Computed values

When Cs2K4CdP2Te [R-3m, rhombohedral] is calculated with HSE06, on r2SCAN's cells, the HSE06 band gap pressure coefficient is 154 meV per GPa and the volume deformation potential a_V of the HSE06 gap is -2.25 eV.